Task: estimate the r2SCAN+rVV10 result for La5BiS4 (space group I4/mmm, #139).
Answer: formation energy -2.13 eV/atom